Computed values

We ran r²SCAN+U on Sr$_2$CrOsO$_6$ (strontium chromium osmium oxide) (C2/m, No. 12) and found that its theoretical smallest valence-to-conduction band separation at the same k-point is 1.68 eV.
We ran r2SCAN on Ba5C2F2 (Cm) and found that its enthalpy of formation is -1.38 eV per atom.
We ran r²SCAN+U on Ti$_4$O$_5$ (titanium oxide) (I4/m, No. 87) and found that its largest atomic magnetic moment is 0.88 Bohr magnetons, its net magnetization is 0.00 T and its energy of the lowest non-ferromagnetic order relative to the ferromagnetic state is -221 meV per magnetic atom.
We ran r2SCAN on FeSi (P21/c) and found that its calculated density is 6.36 g/cm^3, its ΔE vs. competing phases is 45 meV per atom, its cohesive energy (E$_{coh}$) is 4.90 eV per atom and its density of states at the Fermi level is 0.41 per eV per atom. Experimentally, FeSi (P213) has a density of 6.1 g/cm³.